Task: estimate the r2SCAN result for TaCu5Au4 (P4/mmm).
Answer: DOS at the Fermi level (SOC included) 0.37 per eV per atom

Task: estimate the r2SCAN result for Ra4PbF10 (R-3m).
Answer: conduction-band density-of-states effective mass 0.54 m_e, effective density of states for electrons at T = 300 K 9.8e+18 cm^-3, energy separation to the next conduction band 0.37 eV, effective mass of a hole (m*_h) 5.8 m_e, DOS effective mass m*_DOS (holes) 14 m_e and effective density of states at the valence band edge at 300 K 1.3e+21 cm^-3

Q: What does HSE06 give for SrZr3O4F6 (#225)?
A: The calculated lowest direct bandgap is 6.40 eV and the calculated band-gap energy (incl. SOC) is 6.40 eV.

Task: estimate the r2SCAN result for Zr3Cu4Sn6 (I4/mmm).
Answer: ε″ (interband, 3 eV) 18 and ε″ (interband, 5 eV) 11

Task: estimate the r²SCAN+rVV10 shifted to the HSE06 gap result for CsCdCmTe3 (Cmcm).
Answer: refractive index n (λ → ∞) 2.56, ε_inf 6.56, refractive index at a wavelength of 589 nm 2.86, birefringence Δn at long wavelengths 0.165, birefringence at a wavelength of 589 nm 0.268 and direct absorption edge (α = 1 μm⁻¹) 2.46 eV

Q: What does r²SCAN+U give for LiCaCrF6 (#149)?
A: The chromium site moment is 2.41 μ_B.

Q: What does HSE06 give for Ba3VS5 (#62)?
A: The calculated lowest direct bandgap is 1.95 eV.

Task: estimate the r2SCAN result for CeAuSiH (#164).
Answer: 5d orbital population per Ce atom (occupied states) 2.3, barycentre of the filled part of the Ce 5d band referenced to the Fermi energy -2.89 eV, 4f orbital population per Ce atom (occupied states) 1.2, barycentre of the filled part of the Ce 4f band referenced to the Fermi energy -0.34 eV, 5d orbital population per Au atom (occupied states) 9.5 and barycentre of the filled part of the Au 5d band referenced to the Fermi energy -5.50 eV

Q: What does r2SCAN give for CuBe (Pm-3m)?
A: The ⟨q_Bader⟩(Cu) is -1.43 e and the ⟨q_Bader⟩(Be) is 1.43 e.

Task: estimate the r2SCAN result for NaTlSrF6 (#163).
Answer: conduction-band density-of-states effective mass 0.86 m_e, effective density of states for electrons at T = 300 K 2e+19 cm^-3, energy separation to the next conduction band 0.50 eV, effective mass of a hole (m*_h) 14 m_e, DOS effective mass m*_DOS (holes) 21 m_e and effective density of states at the valence band edge at 300 K 2.5e+21 cm^-3

Task: estimate the r2SCAN result for Mn3CoRh2As3 (#38).
Answer: 4s orbital population per As atom (occupied states) 1.6, barycentre of the filled part of the As 4s band referenced to the Fermi energy -12.71 eV, 4p orbital population per As atom (occupied states) 3.9 and barycentre of the filled part of the As 4p band referenced to the Fermi energy -5.05 eV

Task: estimate the HSE06 result for TlCu2BrCl2 (#11).
Answer: calculated lowest direct bandgap 3.40 eV, calculated band-gap energy (incl. SOC) 3.10 eV and calculated smallest direct gap including spin–orbit coupling (SOC) 3.26 eV

Task: estimate the HSE06 result for FePt9In2 (P4/mmm).
Answer: calculated band gap 0.00 eV

Q: What does r2SCAN give for KLiZnSe2 (#119)?
A: The conduction-band density-of-states effective mass is 0.23 m_e, the effective density of states for electrons at T = 300 K is 2.7e+18 cm^-3, the energy separation to the next conduction band is 1.36 eV, the effective mass of a hole (m*_h) is 1.1 m_e, the DOS effective mass m*_DOS (holes) is 4.4 m_e and the effective density of states at the valence band edge at 300 K is 2.3e+20 cm^-3.

Task: estimate the HSE06 result for MgCrTiS4 (Imma).
Answer: calculated band gap 1.38 eV

Task: estimate the r²SCAN shifted to the HSE06 gap result for Tl2Rh2PuO6 (C2/m).
Answer: refractive index n for 589 nm light polarised at 33° to the c axis 2.16, RI at 589 nm (vibration direction 33° from a) 2.33 and refractive index along the b axis at 589 nm 2.39

Q: What does r2SCAN give for BiScO3 (#148)?
A: The 6s orbital population per Bi atom (occupied states) is 1.8, the Bi 6s-band center vs. VBM (occupied states) is -8.48 eV, the 6p orbital population per Bi atom (occupied states) is 1.3, the Bi 6p-band center vs. VBM (occupied states) is -4.15 eV, the 3d orbital population per Sc atom (occupied states) is 1.2 and the Sc 3d-band center vs. VBM (occupied states) is -3.12 eV.

Q: What does r2SCAN give for RuNb4S8 (#194)?
A: The avg. Im ε_inter for λ from 800 to 2500 nm is 13.

Q: What does r2SCAN give for LaAu5 (#216)?
A: The volume is 20.4 Å³ per atom.

Q: What does r²SCAN+U give for Fr2MnV2O6Br2 (Cmm2)?
A: The conduction-band effective mass is 22.00 m_e.

Q: What does r²SCAN+rVV10 give for Tb7MnI12 (#148)?
A: The E(VB) − E(VB−1) in the spin channel of the valence-band maximum is 0.00 eV.

Q: What does r2SCAN give for La3Au2 (#12)?
A: The total magnetic moment per atom is 0.00 μB per atom.

Task: estimate the r2SCAN result for Ni3Pt2Cu (#12).
Answer: worst-axis resistivity scaling figure of merit ρ_0 × λ 13.5 ×10⁻¹⁶ Ω m² and transport spin polarization P_t 62 %

Task: estimate the r²SCAN+rVV10 result for Bi3ScS6 (#148).
Answer: ⟨q_Bader⟩(Bi) 1.43 e, ⟨q_Bader⟩(Sc) 1.87 e and ⟨q_Bader⟩(S) -1.03 e

Q: What does r2SCAN give for ordered MgIn0.5Ga0.5 (#225)?
A: The ⟨q_Bader⟩(Mg) is 1.51 e, the ⟨q_Bader⟩(In) is -1.68 e and the ⟨q_Bader⟩(Ga) is -1.34 e.

Task: estimate the r2SCAN result for Sr2PdPt3As4 (#115).
Answer: energy width ΔE of the hyperbolic window 0.00 eV and avg. Im ε_inter for λ from 800 to 2500 nm 31

Q: What does r²SCAN+rVV10 give for Sn-119 Moessbauer spectrometry of Sn2TeAt2 (#166)?
A: The Sn IS vs. CaSnO3 or SnO2 is 3.74 mm/s, the Sn Mössbauer ΔE_Q is -0.03 mm/s, the V_zz at the Sn nucleus is 0.41 ×10²¹ V/m² and the asymmetry parameter of the electric field gradient at Sn is 0.00.

Q: What does r2SCAN give for V8Pt (#139)?
A: The volume is 13.4 Å³ per atom.

Q: What does r²SCAN+U shifted to the HSE06 gap give for Y4NiMn3O12 (#2)?
A: The calculated excess of the optical onset over the energy gap is 0.17 eV, the direct absorption edge (α = 10 μm⁻¹) is 2.20 eV, the direct absorption coefficient at 589 nm is 9.2 per μm and the ideal solar cell efficiency for a 0.5 μm thick absorber with direct absorption only is 23.3 %.

Q: What does r²SCAN+SOC give for K2Ba2US6 (#12)?
A: The r2SCAN band gap with spin-orbit coupling is 1.05 eV.

Task: estimate the r²SCAN+rVV10 result for BaSrTeS (R3m).
Answer: energy above the convex hull 75 meV atom⁻¹, cohesive energy (E_coh) 4.66 eV/atom, mass density 4.61 g/cc and spin-orbit-corrected formation energy per atom -2.223 eV/atom

Task: estimate the r2SCAN result for AuTa2S4 (#44).
Answer: Bader volume averaged over Au sites 30.5 Å^3, Bader volume averaged over Ta sites 13.0 Å^3 and Bader volume averaged over S sites 22.8 Å^3